DFT results

| Crystal | Symmetry | Functional | Volume [Å³/atom] |
|---|---|---|---|
| intermetallic Li2PbAl | P4/mmm, tetragonal | SCAN | 18.6 |